First-principles data

Compound; Space group; System; Theory; Result; experiment
Si2C; Cm; -; r²SCAN; "lattice constant a 14.69 Å; lattice constant b 3.269 Å; lattice constant c 7.294 Å; β of the conventional cell 109.3 °"; -
SnZrBr6; R-3; -; r²SCAN; "lattice constant a 6.908 Å; lattice constant c 19.02 Å"; -
PtAgCu2 intermetallic; R-3m; -; r²SCAN; "lattice constant a 2.736 Å; lattice constant c 51.96 Å"; -
Sc6Ga2O; Fm-3m; -; r²SCAN; "lattice constant a 8.741 Å; density 4.229 g/cm³; mean distance to the nearest neighbour 2.377 Å; mean distance from Ga to its 12 nearest neighbours 3.090 Å"; -
LaPd6Bi; P4/mmm; -; r²SCAN; "lattice constant a 4.172 Å; lattice constant c 8.227 Å"; -
Mg2ZnAs2; P3m1; Ag substituting for Mg (6-fold site), 1 in 12; r²SCAN; "lattice constant a 4.137 Å; lattice constant c 6.765 Å; mean distance from the doped site to its 6 nearest neighbours 2.931 Å; change in volume per atom 0.466 %"; -
Mg5Ga2 intermetallic; C2/c; -; GGA-PBEsol; "lattice constant a 9.148 Å; lattice constant b 13.60 Å; lattice constant c 5.962 Å"; -
LaRh2Zn5 intermetallic; Immm; -; r²SCAN; "lattice constant a 4.011 Å; lattice constant b 7.482 Å; lattice constant c 9.276 Å"; -
MgLaCu2Al intermetallic; I-4m2; -; r²SCAN; "lattice constant a 4.178 Å; lattice constant c 11.33 Å"; -
trirutile-type Li2GeF6; -; Pt on the Li site, site fraction 1/8; r²SCAN; "lattice constant a 4.634 Å; lattice constant c 9.168 Å; mean distance from the doped site to its 6 nearest neighbours 2.337 Å; change in volume per atom 8.159 %"; -
lithium yttrium bismuth telluride Li2YBiTe4; P2/m; -; r²SCAN; "lattice constant a 7.535 Å; lattice constant b 4.375 Å; lattice constant c 7.614 Å"; -
lead oxide PbO2; Pnma; Pd on the Pb site, site fraction 1/8; r²SCAN; "lattice constant a 8.132 Å; lattice constant b 3.438 Å; lattice constant c 5.607 Å; mean distance from the doped site to its 7 nearest neighbours 2.179 Å; change in volume per atom -2.523 %"; -
TiCoSn intermetallic; Pnma; Pb on the Sn site, site fraction 1/8; r²SCAN; "lattice constant a 8.324 Å; lattice constant b 4.103 Å; lattice constant c 5.945 Å; mean distance from the doped site to its 10 nearest neighbours 2.851 Å; change in volume per atom 0.514 %"; -
cubic ZrAl3; -; -; GGA-PBEsol; "lattice constant a 4.071 Å; density 4.238 g/cm³; mean distance to the nearest neighbour 2.878 Å; shortest distance between two atoms 2.878 Å"; "a = 4.073 Å (L1_2, metastable cubic phase); ZrAl3 (tetragonal, I4/mmm): density 4.1 g/cm³"
tantalum molybdenum selenide TaMo3Se8; Pm; -; r²SCAN+D3(BJ); "lattice constant a 6.674 Å; lattice constant b 3.350 Å; lattice constant c 11.59 Å; β of the conventional cell 106.5 °"; -
Ru3Pt2 intermetallic; I4/mmm; Ga on the Pt site, site fraction 1/10; r²SCAN; "lattice constant a 2.704 Å; lattice constant c 19.48 Å; mean distance from the doped site to its 12 nearest neighbours 2.745 Å; change in volume per atom -0.158 %"; -